Q: What does HSE06 give for Na7VO6 (P42/nnm)?
A: The theoretical bandgap is 2.8 eV.

Q: What does r2SCAN+rVV10 give for Rb4PtC2I2 (C2/m)?
A: The theoretical bandgap is 1.1 eV.

Q: What does r2SCAN+U give for monoclinic NiKO2 (C2/m)?
A: The theoretical bandgap is 0.8 eV.

Q: What does DD-r2SCANH give for Ca4P2O (I4/mmm)?
A: The theoretical bandgap is 2.4 eV.

Task: estimate the HSE06 result for C36N2S5 (C2).
Answer: theoretical bandgap 0.3 eV

Task: estimate the r2SCAN+rVV10 result for orthorhombic ZrPdF8 (Pca2_1).
Answer: theoretical bandgap 1.4 eV

Task: estimate the r2SCAN+rVV10 result for tetragonal InTbSb2 (P4/mmm) (remark: 4f levels left out).
Answer: theoretical bandgap 0.0 eV

Task: estimate the r2SCAN0 result for monoclinic AlLi3F6 (P2_1/c).
Answer: theoretical bandgap 12.3 eV

Q: What does r2SCAN give for trigonal Sn3PtTa2 (P3m1)?
A: The theoretical bandgap is 0.0 eV.

Task: estimate the HSE06 result for orthorhombic MgB2C2 (Cmce).
Answer: theoretical bandgap 1.9 eV

Task: estimate the HSE06 result for monoclinic NiK2N2H2 (C2/m).
Answer: theoretical bandgap 2.9 eV

Task: estimate the r2SCAN result for Li3Be2(PO4)F4 (C2) (no spin).
Answer: theoretical bandgap 7.3 eV

Q: What does HSE06 give for ZnTiN2 (Cc)?
A: The theoretical bandgap is 3.4 eV.

Q: What does HSE06 give for rhombohedral TiAlScSrO6 (R3)?
A: The theoretical bandgap is 5.1 eV.

Task: estimate the r2SCAN result for orthorhombic Li2SiO3 (Cmc2_1).
Answer: theoretical bandgap 6.0 eV

Task: estimate the r2SCAN+U result for monoclinic Fe3SrCsO6 (P2_1).
Answer: theoretical bandgap 3.1 eV

Q: What does r2SCAN+rVV10 give for rhombohedral Y2CaK2Te5 (R3m)?
A: The theoretical bandgap is 0.9 eV.

Q: What does r2SCAN+rVV10 give for triclinic NbSeO4 (P-1)?
A: The theoretical bandgap is 0.9 eV.

Q: What does GW (G0W0@r2SCAN) give for cubic LiCsSi2 (Fd-3m) (start: r²SCAN)?
A: The theoretical bandgap is 1.6 eV.

Q: What does HSE06 give for orthorhombic CdHg2SeS2 (Cmc2_1)?
A: The theoretical bandgap is 0.8 eV.

Task: estimate the r2SCAN result for hexagonal Al5Pd7Mn6 (P-62m).
Answer: theoretical bandgap 0.0 eV

Task: estimate the r2SCAN+U result for trigonal Fe4BaO7 (P-31c).
Answer: theoretical bandgap 2.3 eV

Q: What does r2SCAN+U give for orthorhombic V3O5F (Pmn2_1)?
A: The theoretical bandgap is 0.4 eV.

Task: estimate the r2SCAN+rVV10 result for cubic AuSr (Pm-3m).
Answer: theoretical bandgap 0.0 eV

Task: estimate the r2SCAN result for monoclinic BiPd5 (C2/m).
Answer: theoretical bandgap 0.0 eV

Q: What does r2SCAN give for Zn5O4 (P-4m2)?
A: The theoretical bandgap is 0.0 eV.

Task: estimate the LAK result for hexagonal CaNaP (P-62m).
Answer: theoretical bandgap 1.3 eV

Q: What does r2SCAN give for trigonal Zr5CaC3 (P-3)?
A: The theoretical bandgap is 0.0 eV.

Task: estimate the r2SCAN result for orthorhombic VTiAgO5 (Pnma).
Answer: theoretical bandgap 1.8 eV

Q: What does HSEsol give for monoclinic Ba2Sb2Te5 (P2_1/c) (spin polarisation off)?
A: The theoretical bandgap is 0.9 eV.

Q: What does HSE06 give for double perovskite AlNaK2H6?
A: The theoretical bandgap is 3.5 eV.

Task: estimate the r2SCAN result for BC3N (R3m).
Answer: theoretical bandgap 3.7 eV